Calculated properties

A neutral Sn vacancy (VSn) (next to 3 Sc, 6 Sn and 3 Zr) in trigonal scandium zirconium tin nitride Sc3ZrSn2N2 [P3m1, #156] (32-atom cell) was studied in GGA-PBEsol, where its DOS near EF (about ±0.4 eV) equals 0.454 states/eV per atom.
Fe4NiIn2 [C2/m] was studied in SOGGA11, where its DOS near EF (about ±0.4 eV) equals 0.671 states/eV per atom, its spin polarization around the Fermi energy equals -8.11 % and its maximum local spin moment equals 2.312 μ_B.
A neutral Zr vacancy (VZr) (13-fold site) in monoclinic scandium zirconium oxide Sc3ZrO [Cm, #8] (30-atom cell) was studied in vdW-DF, where its DOS near EF (about ±0.4 eV) equals 1.116 states/eV per atom.
A neutral Cu vacancy (VCu) (site 2 of 3) in tetragonal strontium copper aluminum germanide Sr2Cu4AlGe3 [P-4m2, #115] (30-atom cell) was studied in optB88-vdW, where its DOS near EF (about ±0.4 eV) equals 0.443 states/eV per atom.
A neutral C interstitial in ScCu2Zn10 [P-1] (26-atom cell) was studied in HSE06, where its DOS near EF (about ±0.4 eV) equals 0.245 states/eV per atom.
Within HSE06, a neutral W vacancy (VW) in rhombohedral Nb-W compound Nb3W [R-3m, #166] (32-atom cell) is found to have a DOS near EF (about ±0.4 eV) of 0.921 states/eV per atom.
Within r²SCAN, a Se substitutional on P (SeP) (site 4 of 4) in triclinic zirconium phosphide Zr7P4 [P-1, #2] (1 in 16) is found to have a DOS near EF (about ±0.4 eV) of 0.598 states/eV per atom.
A Ti substitutional on Zr (TiZr) in tetragonal zirconium niobium carbide Zr4NbC4 [I4/m, #87] (1 in 16) was studied in HSE06, where its DOS near EF (about ±0.4 eV) equals 0.344 states/eV per atom.
rhombohedral Mo-Al compound MoAl5 [R-3c, #167] was studied in rev-vdW-DF2, where its DOS near EF (about ±0.4 eV) equals 0.256 states/eV per atom.
A neutral Cu interstitial defect (Cu_i) in trigonal As2In3Sb [P-3m1, #164] (24-atom cell) was studied in PBEsol+D3(BJ), where its DOS near EF (about ±0.4 eV) equals 0.444 states/eV per atom.
Within r2SCAN+SOC, an As substitutional on P (AsP) in tetragonal Fe2GePY [I4mm, #107] (1 in 5) is found to have a DOS near EF (about ±0.4 eV) of 0.611 states/eV per atom.
Within r2SCAN+SOC, a neutral Sc vacancy (VSc) (9-fold site) in tetragonal scandium zirconium bismuth arsenide Sc2Zr2BiAs [I4mm, #107] (30-atom cell) is found to have a DOS near EF (about ±0.4 eV) of 0.803 states/eV per atom.